{"formula": "(1 1 0) orthorhombic NiCu₃ surface", "sg": "Pmmm", "case": "4.1 Å slab", "xc": "PBE", "WF [eV]": 4.93}
{"formula": "rhombohedral palladium dibromide", "sg": "R3̄m", "case": "nanosheet, 3 ML", "xc": "rev-vdW-DF2", "WF [eV]": 5.65}
{"formula": "(1 0 0) orthorhombic CoNiSi₂ surface", "sg": "Pmn2₁", "case": "7.9 Å slab", "xc": "PBE", "WF [eV]": 4.62}
{"formula": "HfTiSi4", "sg": "Amm2", "case": "(010) surface, 7.2 Å film", "xc": "PBE", "WF [eV]": 4.50}
{"formula": "(112̄0) trigonal Ag₂CuIn surface", "sg": "P3m1", "case": "6.0 Å slab", "xc": "r2SCAN", "WF [eV]": 4.31}
{"formula": "(0 0 1) B20 cobalt monogermanide surface", "sg": "P2₁3", "case": "9.2 Å slab", "xc": "LDA", "WF [eV]": 4.50}
{"formula": "HfGe₃Se₆S₂", "case": "nanosheet", "xc": "PBE", "WF [eV]": 5.81}
{"formula": "(0001) C40 niobium disilicide surface", "case": "4.4 Å slab", "expt.": "NbSi2 (P6222): work function 4.19 eV (298 K)", "xc": "PBEsol", "WF [eV]": 4.40}